Computed values

RbInI4O12 (C2), +1% biaxial strain in the (001) plane | M06-HF | calculated lowest direct band-gap energy E_dir: 11.09 eV
CdCu2HfSe4 (I-42m, #121), uniaxial [001] strain of -0.5% | DD-RSH-CAM | calculated band gap: 2.34 eV
Co2Sc3Zr2 (C2/m, #12) | r2SCAN meta-GGA | smallest first-neighbour distance of cobalt: 2.479 Å | longest Co–neighbour distance in the first coordination sphere: 2.790 Å
HfTa2Zn3 (P4/mmm, #123) | DFT (PBEsol) | mean atomic volume: 16.1 Å³/atom